First-principles data

Task: estimate the r2SCAN ΔSCF on HSE06 geometries result for a Zn atom (bonded to 4 O at 1.90 to 2.02 Å; 3.4 Å from the defect's centre; 1.9 Å into the amorphous In3GaZn2O8 from the interface) at an O vacancy with added 2 H (charge +4; 2.3 Å into the amorphous In3GaZn2O8 from the interface) in a stack of amorphous Al₂O₃ film on amorphous In₃GaZn₂O₈ (remark: atoms' shifts narrowly missed their lab check; one small model of the interface; includes a wider rearrangement of the stack; an unsure alignment; the passivant doesn't stay bonded at the defect; the defect has rebonded away from its first site).
Answer: core-level shift (CLS) of Zn 2p from its mean binding energy inside the pristine (defect-free) amorphous In₃GaZn₂O₈ 0.22 eV

Q: What does LAK ΔSCF on r2SCAN geometries give for a Zn atom (neighbours O at 2.02, 2.07, 2.09, 2.09 and 2.31 Å; nearest metal Zn at 2.79 Å) in amorphous In-Ga-Zn oxide (In:Ga:Zn = 1:1:2) (defect-free, quenched sample 8) (remark: not checked against measurements; a learned potential made the glass)?
A: The Zn 2p binding energy relative to the average for zinc in the defect-free film is 0.19 eV.

Task: estimate the LAK ΔSCF on r2SCAN geometries result for a Zn atom (neighbours O at 1.91 and 1.93 Å; H at 1.64 Å; nearest metal Zn at 2.57 Å; 1.64 Å from the defect) at an O vacancy with one H 2.9 Å away (charge -1; as H on metal; the missing O was bonded to 4 Zn; the metals nearest to the vacant site are Zn at 1.1 Å, Zn at 1.6 Å, Zn at 2.2 Å, Zn at 3.2 Å and Zn at 3.3 Å) in amorphous InGaZnO_x (In/Ga/Zn molar ratio 1/1/4) (remark: not checked against measurements; a learned potential made the glass; metals trap two of the electrons, and in HSE06 such forms are almost never as stable as charge +1; includes a lasting rearrangement of the glass; without the cell's charged background, about 0.2 eV higher per unit of positive charge).
Answer: Zn 2p binding energy relative to the average for zinc in the defect-free film 0.21 eV

Task: estimate the LAK ΔSCF on r2SCAN geometries result for a Zn atom (neighbours O at 1.86, 2.07 and 2.14 Å; H at 1.61 Å; nearest metal Ga at 2.77 Å; 1.61 Å from the defect) at interstitial H (charge -1; as H on metal; nearest metals Zn at 1.6 Å, Zn at 1.8 Å, Zn at 3.1 Å, Zn at 3.2 Å and Ga at 3.3 Å) in amorphous Ga-Zn-O with Ga:Zn = 1:5 (remark: not checked against measurements; a learned potential made the glass; usually not the lowest form at this charge; without the cell's charged background, about 0.2 eV higher per unit of positive charge).
Answer: Zn 2p binding energy relative to the average for zinc in the defect-free film -0.10 eV